[r²SCAN+U] MnBO3 (space group C2/c): density = 4.13 g/cm³, energy above competing phases = -2 meV/atom
[DFT-r2SCAN] Rh2Ti (space group Pnma): shear modulus = 82 GPa, Young's modulus = 219 GPa
[DFT-r2SCAN] Al2Zn10Ca (space group Fmmm): net magnetic moment = 0.00 μB per atom
[DFT-r2SCAN] Ti2ZrHfP2 (space group I4mm): density = 7.28 g/cm³, energy above competing phases = 9 meV/atom, cohesive energy = 5.94 eV/atom, states at Fermi level = 0.42 per eV per atom